Calculated properties

formula; symmetry; functional; result
Ag6PtF12; R-3; r2SCAN; "Ag-projected mean phonon frequency 101 cm^-1; Pt-projected mean phonon frequency 186 cm^-1; F-projected mean phonon frequency 245 cm^-1"
Na2HPO3; P21/c; r2SCAN; "Na-projected mean phonon frequency 188 cm^-1; H-projected mean phonon frequency 1437 cm^-1; P-projected mean phonon frequency 582 cm^-1; O-projected mean phonon frequency 463 cm^-1"
Mg4MnO5; C2/m; r2SCAN+U; "Mg-projected mean phonon frequency 338 cm^-1; Mn-projected mean phonon frequency 211 cm^-1; O-projected mean phonon frequency 427 cm^-1"
YZr5O12; P1; r2SCAN; "Y-projected mean phonon frequency 185 cm^-1; Zr-projected mean phonon frequency 217 cm^-1; O-projected mean phonon frequency 428 cm^-1"
KAgF4; I4/mcm; r2SCAN; "K-projected mean phonon frequency 140 cm^-1; Ag-projected mean phonon frequency 195 cm^-1; F-projected mean phonon frequency 277 cm^-1"
Al2GeO4; Ama2; r2SCAN; "Al-projected mean phonon frequency 476 cm^-1; Ge-projected mean phonon frequency 184 cm^-1; O-projected mean phonon frequency 477 cm^-1"
Ba2ZnSb2; Cmc21; r2SCAN+rVV10; "Ba-projected mean phonon frequency 84 cm^-1; Zn-projected mean phonon frequency 102 cm^-1; Sb-projected mean phonon frequency 100 cm^-1"
Ba3Ga3TaSi2O14; P321; r2SCAN; "Ba-projected mean phonon frequency 105 cm^-1; Ga-projected mean phonon frequency 249 cm^-1; Ta-projected mean phonon frequency 172 cm^-1; Si-projected mean phonon frequency 587 cm^-1; O-projected mean phonon frequency 461 cm^-1"
Hf2NiRuSb2; I-42d; r2SCAN; "Hf-projected mean phonon frequency 127 cm^-1; Ni-projected mean phonon frequency 196 cm^-1; Ru-projected mean phonon frequency 195 cm^-1; Sb-projected mean phonon frequency 155 cm^-1"
eta-carbide Nb3Cr3C; -; r2SCAN; "average phonon wavenumber 272 cm^-1; Θ_D from the first moment of the phonon DOS 522 K; largest phonon band gap 242 cm^-1; ZPVE 50.6 meV atom⁻¹; specific isochoric heat capacity c_v at T = 298 K 0.333 J g⁻¹ K⁻¹"
MgRuO4; P21/c; r2SCAN; "average phonon wavenumber 389 cm^-1; Θ_D from the first moment of the phonon DOS 746 K; largest phonon band gap 46 cm^-1; ZPVE 72.4 meV atom⁻¹; specific isochoric heat capacity c_v at T = 298 K 0.583 J g⁻¹ K⁻¹"
TlDySe2; R-3m; r2SCAN+rVV10; "Tl-projected mean phonon frequency 44 cm^-1; Dy-projected mean phonon frequency 102 cm^-1; Se-projected mean phonon frequency 131 cm^-1"
CdZn4Te4Se; Imm2; r2SCAN+rVV10; "Cd-projected mean phonon frequency 99 cm^-1; Zn-projected mean phonon frequency 140 cm^-1; Te-projected mean phonon frequency 116 cm^-1; Se-projected mean phonon frequency 153 cm^-1"
ZnGeP2; P-4m2; r2SCAN; "Zn-projected mean phonon frequency 162 cm^-1; Ge-projected mean phonon frequency 193 cm^-1; P-projected mean phonon frequency 312 cm^-1"
ordered Cd0.5Zn0.5O; P-4m2; r2SCAN; "Cd-projected mean phonon frequency 122 cm^-1; Zn-projected mean phonon frequency 176 cm^-1; O-projected mean phonon frequency 419 cm^-1"
Ga2Hf5N3; R-3m; r2SCAN; "Ga-projected mean phonon frequency 142 cm^-1; Hf-projected mean phonon frequency 142 cm^-1; N-projected mean phonon frequency 505 cm^-1"
3R beta-CuSCN; R3m; r2SCAN; "Cu-projected mean phonon frequency 123 cm^-1; C-projected mean phonon frequency 723 cm^-1; N-projected mean phonon frequency 557 cm^-1; S-projected mean phonon frequency 297 cm^-1"
HgAsO3; P-31m; r2SCAN; "Hg-projected mean phonon frequency 71 cm^-1; As-projected mean phonon frequency 314 cm^-1; O-projected mean phonon frequency 501 cm^-1"
Sr3CdIrO6; R-3c; r2SCAN; "Sr-projected mean phonon frequency 139 cm^-1; Cd-projected mean phonon frequency 131 cm^-1; Ir-projected mean phonon frequency 191 cm^-1; O-projected mean phonon frequency 374 cm^-1"
Y2GeO5; Pnma; r2SCAN; "Y-projected mean phonon frequency 191 cm^-1; Ge-projected mean phonon frequency 291 cm^-1; O-projected mean phonon frequency 444 cm^-1"
BaY6Si3B6O24F2; P3m1; r2SCAN; "Ba-projected mean phonon frequency 99 cm^-1; Y-projected mean phonon frequency 193 cm^-1; Si-projected mean phonon frequency 588 cm^-1; B-projected mean phonon frequency 832 cm^-1; O-projected mean phonon frequency 531 cm^-1; F-projected mean phonon frequency 264 cm^-1"
Ba2CoNbO6; I4/mmm; r2SCAN+U; "Ba-projected mean phonon frequency 113 cm^-1; Co-projected mean phonon frequency 217 cm^-1; Nb-projected mean phonon frequency 242 cm^-1; O-projected mean phonon frequency 382 cm^-1"
SrScO(BO3); Pnma; r2SCAN; "Sr-projected mean phonon frequency 152 cm^-1; Sc-projected mean phonon frequency 268 cm^-1; B-projected mean phonon frequency 891 cm^-1; O-projected mean phonon frequency 459 cm^-1"
BaIn2O4; Pnma; r2SCAN; "Ba-projected mean phonon frequency 122 cm^-1; In-projected mean phonon frequency 167 cm^-1; O-projected mean phonon frequency 379 cm^-1"